| crystal | symmetry | method | ΔE for O$_2$ release [eV per molecule] | weight fraction released as O$_2$ in the first step [%] |
|---|---|---|---|---|
| BaAg2O4 | I41/a | r2SCAN meta-GGA | 1.03 | 6.1 |
| hexagonal RaPtO$_3$ | P6$_3$mc | r2SCAN meta-GGA | 2.67 | 2.6 |